Simulation summary

| Crystal | Symmetry | Theory | Result |
|---|---|---|---|
| Mg2Ni2Ga | C2/c | DFT (r2SCAN) | elastic constant (C46) -1.6 GPa |
| Ti2CrIr2CuAl2 | P-4m2 | DFT (r2SCAN) | elastic constant (C11) 332 GPa; elastic constant (C12) 73.4 GPa; elastic constant (C13) 155 GPa; elastic constant (C33) 238 GPa; elastic constant (C44) 131 GPa; elastic constant (C66) 56.2 GPa |
| Mn1 Se4 V1 | C2/m, No. 12 | r²SCAN+rVV10 | elastic constant (C44) 26.8 GPa; elastic constant (C55) 19.2 GPa; elastic constant (C66) 25.7 GPa; elastic constant (C15) -7.2 GPa; elastic constant (C25) -6.0 GPa; elastic constant (C35) -20.0 GPa |
| Cu2 Pd13 | P-1, No. 2 | DFT (r2SCAN) | elastic constant (C11) 271 GPa; elastic constant (C12) 130 GPa; elastic constant (C13) 143 GPa; elastic constant (C22) 284 GPa; elastic constant (C23) 128 GPa; elastic constant (C33) 272 GPa |